First-principles data

Within DFT (PBE), the (100) surface of beta-Ga2O3 in C2/m (d_slab = 6.1 Å) is found to have an ionization potential (IP) of 7.05 eV.

Within PBE0@PBE, a two-dimensional crystal of ordered Hf0.5Zr0.5S2 in C2/m (2-layer) is found to have an electron affinity of 4.54 eV.

The (111) surface of diamond-cubic Ge in Fd-3m (13.1-Å-thick slab passivated with hydrogen) was studied in DFT (PBEsol), where its slab thickness between the outermost non-H nuclei equals 10.56 Å and its minimum pair distance r_min (H atoms omitted) equals 2.450 Å.

A Te dopant on an I site (TeI) (site 1 of 6) in Cu5AgI6 in Pm (8.33% Te-doped) was studied in WC, where its calculated largest eigenvalue gap in the neighborhood of the Fermi level equals 0.859 eV and its calculated electronic gap between occupied and empty levels equals 0.000 eV.